First-principles data

crystal  system  theory  remark  result
Si36O75H6 model of amorphous SiO2 with a 1:6 OH-to-Si ratio  reaction Si-OH + HCl → Si-Cl + H2O of one molecule with one Si-OH bond, at a representative 1.62 Å Si–O bond, with the attacked Si coordinated by 4 O, and the leaving O by 1 H and 1 Si at 122° to that bond  PBE0-D3(BJ) on r2SCAN+rVV10 geometries  barely checked against measurements; the glass is a bond-switching model; probably about 0.2 eV too low, to judge by coupled cluster on molecules; leaves out any barrier to the bond's final parting  E(TS) − E(free molecule) − E(empty glass) 1.02 eV; transition-state energy above the molecule's lowest state beside the bond 1.37 eV
a-Al2O3 (7.2 OH/nm²)  reaction O-H* + Mo(NtBu)2(NMe2)2 → O-Mo(NtBu)2(NMe2)* + HNMe2 (Mo(NtBu)2(NMe2)2 = bis(tert-butylimido)bis(dimethylamido)molybdenum) at a full inhibitor layer of acetylacetone (enol) (bound by Hacac + OH* → C5H7O2* + H2O; 3.6 per nm²), in-plane cell area 1.11 nm²  rev-vdW-DF2//r2SCAN+rVV10  not checked against measurements; a surface atom is drawn up, over an unknown barrier; an unconfirmed saddle; one patch of a glass that a learned potential made; the slab has a lower form  saddle-point energy relative to the isolated reactants 0.92 eV; TS energy on the inhibited surface relative to that on the uninhibited surface, each at its best site 1.81 eV
a-SiO2 (4.1 OH/nm²)  reaction Ru(chd)(CO)3 → Ru(chd)(CO)2* + CO (Ru(chd)(CO)3 = tricarbonyl(1,3-cyclohexadiene)ruthenium) at a full inhibitor layer of acetic acid (bound by AcOH + OH* → C2H3O2* + H2O; 3.4 per nm²), in-plane cell area 1.45 nm²  rev-vdW-DF2//r2SCAN+rVV10  not checked against measurements; one patch of a glass that a learned potential made; the slab has a lower form  saddle-point energy relative to the isolated reactants 1.06 eV; E_TS − E_IS, with the adsorbed state as initial state (IS) 1.69 eV; TS energy on the inhibited surface relative to that on the uninhibited surface, each at its best site 0.06 eV; final-state energy with products adsorbed, relative to reactants at infinite separation 0.89 eV; reaction energy from the separated reactants to the separated products 1.14 eV
bare Cu(111)  reaction Ru(EtCp)2 → C14H17Ru* + H* (by C-H scission; Ru(EtCp)2 = bis(ethylcyclopentadienyl)ruthenium) at a full inhibitor layer of 1,3-dimethylimidazol-2-ylidene (bound by IMe → C5H7N2* + ½ H2; 3.4 per nm²), less one molecule per cell,, 1.48 nm² cell  optB88-vdW//r2SCAN+rVV10  not checked against measurements; an unconfirmed saddle  saddle-point energy relative to the isolated reactants 0.90 eV; E_TS − E_IS, with the adsorbed state as initial state (IS) 1.92 eV; TS energy on the inhibited surface relative to that on the uninhibited surface, each at its best site 0.72 eV
clean Ru(0001)  reaction HfCl4 → HfCl3* + Cl* at a full inhibitor layer of diethyl sulfide (bound by Et2S → C2H5S* + C2H5*; 2.5 per nm²), less one molecule per cell,, in-plane cell area 1.57 nm²  optB88-vdW//r2SCAN+rVV10  not checked against measurements; an unconfirmed saddle  saddle-point energy relative to the isolated reactants -2.23 eV; E_TS − E_IS, with the adsorbed state as initial state (IS) 0.30 eV; TS energy on the inhibited surface relative to that on the uninhibited surface, each at its best site 0.02 eV
glassy TiO2  reaction Ti-O + H2O → Ti-OH + H-O of one molecule with one Ti-O bond, single reaction site picked for a low TS: breaking bond 1.92 Å, first shell of attacked Ti 5 O, first shell of leaving O 3 Ti, angles to the bond at leaving atom 105° and 114°  PBE0-D3(BJ) on r2SCAN+rVV10 geometries  barely checked against measurements; a learned potential made the glass; other bonds change too; probably about 0.2 eV too low, to judge by coupled cluster on molecules; the search is unsure in glasses with a metal; the attacked bond doesn't fully break  E(TS) − E(free molecule) − E(empty glass) -0.33 eV; transition-state energy above the molecule's lowest state beside the bond 0.51 eV
clean W(110)  reaction Si(nBu)(OH)3 → C4H11O3Si* + H* (by O-H scission; Si(nBu)(OH)3 = butyltrihydroxysilane), in-plane cell area 1.13 nm²  optB88-vdW//r2SCAN+rVV10  r2SCAN+rVV10 missed its lab check on barriers  saddle-point energy relative to the isolated reactants -1.25 eV
clean Mo(110)  reaction Ru(EtCp)2 → C14H17Ru* + H* (by C-H scission; Ru(EtCp)2 = bis(ethylcyclopentadienyl)ruthenium) at a full inhibitor layer of bis(dimethylamino)dimethylsilane (bound by SiMe2(NMe2)2 → SiC6H17N2* + ½ H2; 2.0 per nm²), in-plane cell area 1.54 nm²  rev-vdW-DF2//r2SCAN+rVV10  not checked against measurements; an unconfirmed saddle; the inhibitors move aside, over an unknown barrier  saddle-point energy relative to the isolated reactants 0.47 eV; E_TS − E_IS, with the adsorbed state as initial state (IS) 1.15 eV; TS energy on the inhibited surface relative to that on the uninhibited surface, each at its best site 3.17 eV